Formula	Space group	Functional	Remark	Lowest optical phonon frequency at Γ (imaginary shown as negative) [cm⁻¹]
TaNi	#129	MACE-MPA-0 (machine-learned potential)	-	90.14
ZrSn2S2Se4	#12	SevenNet-l3i5+D3(BJ) (machine-learned potential)	-	52.25
Co4PdNi	#156	DFT-r2SCAN	-	56.96
Nb2RhCo	P4/mmm	DFT-PBEsol	-	118.0
RhCo8	#139	DFT-PBEsol	-	149.9
V4Al5	#139	PET-OMat-S (machine-learned potential)	-	144.0
MgZrSe2	#194	DFT-PBEsol	-	66.65
HfTa4Ir5	P4/mmm	PET-OMat-S (machine-learned potential)	-	36.25
Mn5ZnGa2	#139	DFT-PBEsol	doubtful	145.8
Zr8N2O3	#12	MACE-MPA-0 (machine-learned potential)	-	109.9
TiRh5Zn2	I4/mmm	DFT-PBEsol	-	133.5
Cd3Zn2S3Te2	#119	DFT-PBEsol	-	35.90
Pt3Ni7	#25	DFT-PBEsol	-	56.29
Sc2PdAu	#123	DFT-PBEsol	-	72.43
CoMnS3	P21/m	PET-OMat-S (machine-learned potential)	-	110.0
KNaGe2As2	#156	PET-OMAD-S (machine-learned potential)	-	42.61
NbPtS2Se2	#6	rVV10	-	85.51
BaLaBi	#139	MACE-MPA-0 (machine-learned potential)	-	42.29
CuAl8	#139	DFT-PBEsol	-	85.90
CsClF6	#166	PET-MAD-S 1.6 (machine-learned potential)	-	39.79
NbRhAs2	#62	MACE-MPA-0 (machine-learned potential)	-	57.62
MnNi5Zn6	#71	DFT-PBEsol	-	107.5
LaIrIn4	#51	DFT-PBEsol	-	50.47
Ni7Cu3	#12	DFT-PBEsol	-	120.5